DFT-HSE06 run on ScTeCl, substitutional Si impurity at the Sc site in a sheet, under +1% of biaxial strain in its plane, 14.3% Si (remark: doubtful) finished: electron affinity = 3.74 eV
DFT-r2SCAN run on CaSO4 (space group F-43m), (110) slab, 6.0 Å film finished: electron affinity = 1.86 eV
PBE+D3(BJ) run on ZnCdTe2 (space group P3m1), (11-20) slab, 9.0 Å film finished: electron affinity = 3.71 eV
DFT-PBEsol run on PtTiSiGe (space group Pmn21), (100) slab, 3.6 Å film finished: electron affinity = 4.10 eV